Computed values

1. amorphous InGaZnO4 (cooled at 270 K/ps), In atom (bonded to 6 O; 2.68 Å from the defect) at interstitial H (charge +1; as a hydroxyl; nearest metals In at 2.6 Å, In at 2.7 Å, In at 2.8 Å, Ga at 2.8 Å and Zn at 2.9 Å): HSE06 on r2SCAN geometries (remark: such values missed their lab check, which had only other elements; a learned potential made the glass; includes a lasting rearrangement of the glass) C_Q(¹¹⁵In) 210 MHz
2. amorphous In-Ga-Zn-O (In:Ga:Zn = 4:2:3), In atom (bonded to 6 O; 2.68 Å from the defect) at interstitial H (charge -1; as a hydroxyl; nearest metals Zn at 2.6 Å, In at 2.6 Å, In at 2.7 Å, Ga at 2.8 Å and Ga at 3.1 Å): HSE06 on r2SCAN geometries (remark: such values missed their lab check, which had only other elements; a learned potential made the glass; it may ionize in a larger cell; metals trap two of the electrons, and in HSE06 such forms are almost never as stable as charge +1) C_Q(¹¹⁵In) 136 MHz